Formula, Space group, Case, Method, Remark, Result
alpha-bismuth iron oxide, -, "Au(Bi), 1 in 8", BEEF-vdW, -, net spin magnetization integrated over the cell 0.002 μ_B; largest single-site spin moment (m_max) 3.718 μ_B
Y2CuSe, Cmcm, -, DFT (PBEsol), without LO-TO splitting, highest Γ-point phonon frequency 227 cm^-1
TiMo, Pmmn, "(010) surface, 4.7 Å film", HSE06 hybrid DFT, -, workfunction 3.57 eV
Co3Ni, I4/mmm, -, BLYP, -, net magnetic moment μ 1.37 μ_B/atom